Calculated properties

compound & space group & method & result \\
\hline
Co3P2O8 & P-1 & PBEsol+DMFT & largest paramagnetic-state d-shell local moment at long times 2.903 μB; max. instantaneous d moment 2.924 μB \\
Ti$_2$Nb$_2$CoAl$_7$ & Imm2, No. 44 & PBEsol & average volume per atom 15.1 Å³/atom \\
Bi$_2$TaPO$_8$ & P2/c, No. 13 & PBEsol & average volume per atom 14.3 Å³/atom \\
C$_{14}$H$_4$Cl$_6$N$_4$ & P$\bar{1}$, No. 2 & PET-MAD-S 1.6+D3(BJ) (machine-learned potential) & average volume per atom 13.8 Å³/atom \\